DFT results

CeNiTl (P-62m) was studied in GGA-PBEsol, where its formation energy equals -0.29 eV per atom.
Sc4In2O (I4/mmm) was studied in HSE06 hybrid DFT, where its formation energy equals -1.18 eV per atom.
Within r2SCAN meta-GGA, Th2SiS (R-3m) is found to have a formation energy of -1.43 eV per atom.
Within vdW-DF-cx, Ti3IrO (Cmcm) is found to have a formation energy of -1.55 eV per atom.
Within r2SCAN meta-GGA, Li2BaPt (Pmmn) is found to have a formation energy of -0.48 eV per atom.
Within r2SCAN meta-GGA, Y3Rh2Cu (P4/mmm) is found to have a formation energy of -0.66 eV per atom.
Within r²SCAN+rVV10, Ni2B (I4/mcm) is found to have a formation energy of -0.30 eV per atom. In the lab, Ni2B (I4/mcm) shows a formation enthalpy of -63.8 kJ/mol (tetragonal, 298 K).
Within r2SCAN meta-GGA, MgCrB4 (Pbam) is found to have a formation energy of -0.30 eV per atom.
Within HSE06 hybrid DFT, Sr2InTaO6 (I4/m) is found to have a formation energy of -2.76 eV per atom.
Ag2AlBSe4 (I-4) was studied in r²SCAN+rVV10, where its formation energy equals -0.41 eV per atom.
LiMgIrSn (F-43m) was studied in r2SCAN meta-GGA, where its formation energy equals -0.49 eV per atom.
Within r2SCAN meta-GGA, TlP (F-43m) is found to have a formation energy of 0.14 eV per atom.